Calculated properties

hybrid DFT (HSE06) gives Si on Al's site next to a vacancy of Al in wurtzite AlN (space group P63mc) (charge 0, spin 1, about C1 symmetry, nucleus: Si with 4 N at 1.69 to 1.80 Å, part of the defect, 5.01 Å from the atom with the most spin) (remark: the isotropic part lacks core polarization) a ²⁹Si isotropic hf coupling (Axx + Ayy + Azz)/3 of 0.69 MHz and a silicon-29 dipolar hyperfine coupling constant (A∥ − A_iso)/2 of -0.20 MHz. PBEsol on HSE06 geometries predicts that Cl on O's site next to Si on Al's site in alpha-Al2O3 (space group R-3c) (charge -1, spin 1/2, about C1 symmetry) has a N↑ − N↓ summed over all Al atoms of 0.09 electrons, a N↑ − N↓ summed over all Cl atoms of 0.07 electrons, a N↑ − N↓ summed over all O atoms of 0.32 electrons and a N↑ − N↓ summed over all Si atoms of 0.52 electrons. RPBE ΔSCF on r2SCAN+rVV10 geometries predicts that a surface Ni atom (bonded to 9 Ni, and to O and C of the adsorbate; 0.1 Å above the adsorbate-free surface's top heavy atom; one of 2 alike) beside reacted Mo(CO)6 (split into C5MoO5 (on Ni) and CO (on Ni)) on clean (111) surface of nickel (coverage 1.20 per nm²) (remark: its lab check passed, but had no case like this; other products may be lower; about the mean of a spin-split line) has a ΔEB(Ni 2p3/2) relative to the substrate line of -0.23 eV. one-shot HSE06 on r2SCAN+rVV10 orbitals and geometries predicts that a free-standing (010) film of 6 cation layers cut from antipolar orthorhombic (Pbca) HfO2 (indexed on a 10.0 × 5.2 × 5.0 Å cell, with 2 HF taken up on each face per 50 Å² cell) (remark: not checked against measurements; sensitive to the arrangement of H; the k-mesh can miss a band edge) has a two-surface average ionization energy (IE) of 8.46 eV, an electron affinity averaged over both surfaces of 2.42 eV and a computed electronic band gap (counting any surface states) of 6.04 eV.